Simulation summary

monoclinic Si₂SSe₃ (C2/m), ordered C2/m structure with 0% unlike-atom pairs | DFT (LDA) (remark: doubtful: it includes the strain energy of another functional's geometry) | energy per atom referenced to the Cm atomic arrangement -0.435 meV/atom
Ge4SeS3 (Pm), Pm order with 50% unlike pairs | hybrid DFT (HSE06) (remark: doubtful: it includes the strain energy of another functional's geometry) | energy per atom referenced to the Cm atomic arrangement -1.141 meV/atom
monoclinic In₂AsP (Cm) | DFT (LDA) (remark: doubtful: it includes the strain energy of another functional's geometry) | energy per atom referenced to the Cm atomic arrangement 1.087 meV/atom
triclinic BiSbS₄ (P1), ordered P1 structure with 60% unlike-atom pairs | HSE06+D3 (remark: doubtful: the cells may differ in a second way, such as a distortion that only some of them made, so their differences needn't come from the stated change) | energy per atom referenced to the Cm atomic arrangement 0.399 meV/atom
PtPdSe3S (P1) | r²SCAN+D3(BJ) | energy per atom referenced to the Cm atomic arrangement -0.224 meV/atom
triclinic Au₄Ag₃CdIn (P1̄), ordered P1̄ structure with 67% unlike-atom pairs | PET-OMat-S (machine-learned potential) | energy per atom referenced to the Cm atomic arrangement -0.567 meV/atom
triclinic Si₂S₃Se (P1̄), ordered P1̄ structure with 0% unlike-atom pairs | r²SCAN+D4 (remark: doubtful: it includes the strain energy of another functional's geometry) | energy per atom referenced to the Cm atomic arrangement -1.751 meV/atom
Ta3WB4 (Pm) | SOGGA (remark: doubtful: it includes the strain energy of another functional's geometry) | energy per atom referenced to the Cm atomic arrangement -0.163 meV/atom